We ran HSE on Er-doped tetragonal (P42/nmc) ZrO$_2$ with Er on 12.5% of cation sites and compensating vacancies on 3.12% of O sites (stress-free, Zr$_{28}$Er$_4$O$_{62}$ SQS supercell, one configuration) (remark: not checked against measurements; 4f levels left out) and found that its theoretical band gap (counting any defect levels) is 5.58 eV. When the gas-phase reaction Ga(NiPr2)3 → Ga(NHiPr)(NiPr2)2 + propene is calculated with PBE0-D3(BJ) (remark: not checked against measurements), the activation enthalpy at 298 K (one step) is 259.9 kJ/mol and the activation entropy at 298 K and 1 bar (one step) is -2 J/(mol K). When the aqueous equilibrium [Co(OH)3(H2O)3] ⇌ [Co(OH)4(H2O)2]⁻ + H⁺ is calculated with r²SCAN-D4/SMD//B3LYP-D4 with 12 explicit outer waters (remark: the same calculation in ωB97M-V/SMD missed its lab check; the method's mean absolute error on like measurements is 2.6 log units), the pKa at 25 °C is 6.2. When SiCl$_4$ adsorbed on hydroxylated bixbyite Y$_2$O$_3$(111) with 3.1 × 10¹⁴ bridging OH per cm² (molecular adsorbate, areal density 0.52 nm⁻²) is calculated with r²SCAN+rVV10 (remark: not checked against measurements; at best metastable, as a reacted form is lower in r2SCAN+rVV10), the adsorption energy (negative if bound) is -2.07 eV. When an isolated pair of neutral Li and N atoms (lowest electronic state found, relative to the separate atoms) is calculated with scalar-relativistic CCSD(T) (remark: not checked against measurements), the interaction energy (0.25 Å apart) is 368.6 eV, the interaction energy (0.3 Å apart) is 243.4 eV, the interaction energy (0.35 Å apart) is 165.5 eV, the interaction energy (0.4 Å apart) is 115.6 eV, the interaction energy (0.45 Å apart) is 82.87 eV and the interaction energy (0.5 Å apart) is 61.03 eV. When cleavage of the SnI$_2$–Br bond in gas-phase SnBrI$_2$ is calculated with CCSD(T)//ωB97X-D3(BJ) (remark: not checked against measurements), the bond dissociation energy at 0 K is 1.54 eV. When the reaction O(surface) + Cl2(g) → 2 Cl(surface) + 1/2 O2(g) on anatase TiO$_2$(101) following replacement of oxygen by chlorine on the bare surface, 7.8 O/nm² removed and 2 Cl added per O (1.16 nm² surface cell) is calculated with HSE06//r²SCAN+rVV10 (remark: not checked against measurements; a rebuilt layer, which a real surface needn't reach), the mean reaction energy (from zero up to this coverage) is 0.37 eV. We ran HSE on the C$_{\mathrm{O}}$ defect in WO$_3$ in P2$_1$/c (occupying 4e with 2 W neighbours at an average 1.97 Å) (remark: not converged with the cell's size; a lower state may be missing; an unsure finite-size correction) and found that its zero phonon line (hole capture at charge +5) is 2.62 eV, its relaxation energy (hole capture at charge +5) is 0.63 eV, its mean phonon energy (hole capture at charge +5) is 75 meV, its classical barrier to nonradiative capture (hole capture at charge +5) is 1.55 eV, its emission peak if radiative (hole capture at charge +5) is 1.98 eV and its emission width at 300 K (hole capture at charge +5) is 0.54 eV. We ran r²SCAN on wurtzite GaN with Y on 33.3% of the cation sites (stress-free, one quasi-random Ga32Y16N48 cell, lowest unconstrained path found for polarization reversal in 48 formula units) (remark: not checked against measurements) and found that its switching barrier is 47.4 meV per formula unit. When gaseous Ni(dmap)2⁺ (doublet, cation of: bis(1-dimethylamino-2-propoxo)nickel) is calculated with ωB97X-D3(BJ), the Hirshfeld charge on the Ni atom is 0.36 e, the Hirshfeld charge on each 1-dimethylamino-2-propoxo ligand is 0.32 e, the Hirshfeld spin population on the Ni atom is 0.70 and the Hirshfeld spin population on each 1-dimethylamino-2-propoxo ligand is 0.15. When the aqueous Si(NH$_2$)$_3$-NHBH$_2$ + HF$_2$⁻ reaction (Si–N cleavage, SiBN cluster model) (1 M etchant, 3 more waters treated explicitly, associative channel, distinct from the lowest-lying path found) is calculated with PBE0-D3(BJ)/SMD//B3LYP-D4 (remark: this method missed its lab check; ωB97M-V's Si-N barriers are far below those from measured etch rates), the Gibbs energy barrier at 25 °C (largest rise from the reactants or any minimum reached first) is 97.9 kJ/mol. When B2H6 adsorbed on amorphous Al2O3 with 7.2 OH per nm² (coverage 0.90 per nm², reacted: 1 of its B on 1 O, rearranged, and in the adsorbate 1 B-H bond opened) is calculated with RPBE-D3//r²SCAN+rVV10 (remark: not checked against measurements; one small patch, and a learned potential made the glass; the surface is metastable, as it has a lower form; other products may be lower), the reactive adsorption energy from the gas (negative if exothermic) is -0.88 eV. We ran LDA on layered hexagonal Al$_{0.75}$Sc$_{0.25}$N alloyed with Ga (8.33% of the cation sublattice), flat layers imposed (wz (0001) in-plane lattice, ε$_∥$ = -2%, 1 SQS, Al$_{32}$Sc$_{12}$Ga$_4$N$_{48}$) (remark: not checked against measurements) and found that its energy relative to the wurtzite film is 426.2 meV per formula unit. When Si at an Ti site in a-Ti$_{47}$N$_{33}$O$_{20}$ (averaged over sites) is calculated with RPBE on r²SCAN geometries (remark: not checked against measurements; a learned potential made the glass; sites were chosen for an easy hop of the host's atom), the barrier to hop into a neighbouring Ti vacancy is 0.74 eV. We ran HSE on nitrogen vacancy (V_N) in the vicinity of the Si$_4$O$_5$N$_2$/Si(001) interface (depth 0.6 Å in Si (interface 1), site coordinated by 3 Si) (remark: one site in one model; the carrier is trapped on other atoms nearby; this method missed its lab check) and found that its transition level above valence band of amorphous Si4O5N2 (0/-1) is 2.92 eV and its transition level below conduction band of amorphous Si4O5N2 (0/-1) is 3.08 eV. We ran CCSD(T)//ωB97X-D3(BJ) on dissociative electron ionisation of an isolated LaOCl molecule into LaCl⁺, atomic oxygen and 2 outgoing electrons (remark: not checked against measurements) and found that its thermochemical threshold energy at 0 K is 13.45 eV. We ran B3LYP-D4/C-PCM on the first transition state for cleavage of the Si–N bond in the SiCN cluster model Si(NH$_2$)$_3$-NHCH$_3$ by OH⁻ in aqueous solution (3 further explicit waters, etchant at 1 mol/L, associative path; at this point: Si-O forms) and found that its Si-N distance (bond to the leaving group) is 1.777 Å, its magnitude of the imaginary frequency is 142 cm-1, its Si-O distance (forming bond) is 2.531 Å and its angle between the forming bond and the bond to the leaving group is 173 degrees. We ran r²SCAN on WC in P-6m2 (WC structure, sheared on the (10-10) plane in the [-12-10] direction, all other stresses zero) and found that its lowest phonon frequency (over a small supercell's wavevectors without the translations, negative if imaginary, at 24.5% shear strain) is 3.63 THz. When an O atom (bonded to 2 Ga and 1 Zn; to 2 Ga and 2 Zn without the defect; 3.69 Å from the defect) at an O vacancy holding one H (charge +1; as H on metal; the missing O was bonded to 2 Ga and 1 Zn; nearest metals Ga at 1.8 Å, Zn at 1.9 Å, Zn at 2.5 Å, Ga at 3.2 Å and Zn at 3.6 Å) in amorphous Ga-Zn mixed oxide with a molar Ga-to-Zn ratio of 1:2 is calculated with HSE06 on r²SCAN geometries (remark: such values missed their lab check; a learned potential made the glass; includes a lasting rearrangement of the glass), the quadrupole coupling C_Q of ¹⁷O is 3.13 MHz. When the gas-phase ligand-exchange reaction SiCl(CH$_3$)$_3$ + Zn(C$_2$H$_5$)$_2$ → Si(CH$_2$CH$_3$)(CH$_3$)$_3$ + Zn(C$_2$H$_5$)Cl is calculated with ωB97X-D3(BJ), the Si-C distance (new bond in the first product) is 1.88 Å, the Si-C Mayer bond order (new bond in the first product) is 1.07, the Hirshfeld charge on the Si in the first product is 0.38 e, the Zn-Cl distance (new bond in the second product) is 2.11 Å, the Zn-Cl Mayer bond order (new bond in the second product) is 1.02 and the Hirshfeld charge on the Zn in the second product is 0.50 e. When the (110) twin boundary in B20 CoSi is calculated with r²SCAN (remark: not checked against measurements; a lower structure may exist), the grain boundary energy is 0.925 J/m² and the excess volume per area is 0.42 Å. When the Rh_2 cluster on Ru(0001) with a 1/4 ML (2×2) O overlayer in hcp hollow sites (most stable configuration found, no reaction with the surface) is calculated with r²SCAN+rVV10 (remark: this method missed its lab check; the program warned about an electronic state; the slab's magnetism may be an artefact), the binding energy per atom against isolated adatoms (positive if bound) is 0.30 eV and the energy to detach one atom as an isolated adatom is 0.61 eV. When TaCoB$_2$ in Pnma (relaxed using the r2SCAN functional, b the shortest axis and c the longest) is calculated with HSE06 + Boltzmann transport with a constant mean free path (remark: the same calculation in r2SCAN missed its lab check), the apparent carrier density from the size of the mean Hall coefficient at 295 K is 0.614 ×10²² cm⁻³ and the Hall mobility at 295 K per nm of mean free path is 2.77 cm²/(V s). We ran HSE on Si on Hf's site next to interstitial Cu in monoclinic HfO2 in P21/c (in its lowest form at each charge) (remark: not checked against measurements) and found that its relaxation volume (charge +1, Fermi level at the valence band top) is -1.1 Å³, its relaxation volume (charge +1, Fermi level at the conduction band bottom) is -1.0 Å³, its slope of the formation energy with tensile biaxial strain in the (001) plane (charge +1, Fermi level at the valence band top) is 184 meV/% and its slope of the formation energy with tensile strain under uniaxial stress along [100] (charge +1, Fermi level at the valence band top) is 88 meV/%. We ran r²SCAN on polar orthorhombic (Pca21) HfO$_2$ with La on 6.25% of the cation sites and Ta on 6.25% of the cation sites (stress-free, Hf$_{28}$La$_2$Ta$_2$O$_{64}$ SQS supercell, one configuration) (remark: not checked against measurements) and found that its lattice constant a is 5.274 Å, its lattice constant b is 5.070 Å and its lattice constant c is 5.095 Å. When Be on W's site in 2H-WSe2 in P63/mmc is calculated with HSE (remark: a lower state may be missing; unreliable, as a larger cell changes the relaxation energy greatly), the relaxation energy (hole capture at charge -2) is 0.11 eV and the mean phonon energy (hole capture at charge -2) is 13 meV. When Pt in Fm-3m is calculated with r²SCAN on rescaled PBEsol geometries (remark: not checked against measurements), the bulk ballistic conductance per area at 300 K (along [111]) is 2.00 ×10¹⁵ S/m². When a neutral Hf atom interacting with a neutral Bi atom in vacuum (most stable electronic state found) is calculated with scalar-relativistic r²SCAN, the highest occupied orbital energy (1 Å apart) is -4.09 eV, the highest occupied orbital energy (1.1 Å apart) is -4.94 eV, the highest occupied orbital energy (1.2 Å apart) is -5.06 eV, the highest occupied orbital energy (1.3 Å apart) is -4.79 eV, the highest occupied orbital energy (1.4 Å apart) is -4.12 eV and the highest occupied orbital energy (1.5 Å apart) is -4.43 eV. When scission of surface-bound CCHCHCHCO into surface-bound CHCHCHC and CO on Rh(211) is calculated with rev-vdW-DF2, the C-C distance in the transition state (breaking bond) is 1.75 Å, the magnitude of the transition state's imaginary frequency (rigid slab) is 382 cm-1, the net Bader charge on the adsorbate in the transition state is -0.56 e and the zero-point correction to the forward barrier is -0.04 eV. We ran rev-vdW-DF2//r²SCAN+rVV10 on the reaction S(g) → S(surface) on initially bare RuAl(110), after adsorbing 16.0 S per nm² (1.00 nm² cell) (remark: r2SCAN+rVV10 missed its lab check; a rebuilt layer, which a real surface needn't reach; r2SCAN+rVV10's magnetism here may be an artefact) and found that its mean reaction energy (from zero up to this coverage) is -4.46 eV. When Sb-doped tetragonal (P42/nmc) ZrO$_2$ with Sb on 18.8% of cation sites and compensating vacancies on 4.69% of O sites (stress-free, Zr$_{26}$Sb$_6$O$_{61}$ SQS supercell, one configuration) is calculated with LDA (remark: the same calculation in r2SCAN+rVV10 missed its lab check; the tetragonal cell is distorted, and is tetragonal only on average), the energy relative to the polar Pca21 phase is -39.2 meV per formula unit. When Cu adatom on freestanding monolayer 1T-HfS$_2$ is calculated with r²SCAN+rVV10 (remark: depends on the cell's size; not checked against measurements), the binding energy of the free neutral atom to the sheet (positive if bound) is 2.92 eV.